Simulation summary

Calculations on originally adsorbate-free Si(100) with buckled dimer rows in p(2×2) order, with 13.5 H nm⁻² added by adsorption (periodic surface cell, 1.18 nm² in area) with HSE06//r2SCAN+rVV10 (remark: a rebuilt layer, which a real surface needn't reach; r2SCAN+rVV10 missed its lab check on level shifts) yield a ΔE_vac vs. the unmodified surface (referenced to the potential deep in the slab) of -0.33 eV.
With RPBE//r2SCAN+rVV10, we obtain for originally adsorbate-free amorphous HfO2 following an uptake of 10.0 HF per nm² (periodic surface cell, 1.20 nm² in area) (remark: a rebuilt layer, which a real surface needn't reach; one patch of a glass that a learned potential made) a ΔE_vac vs. the unmodified surface (referenced to the potential deep in the slab) of 0.11 eV.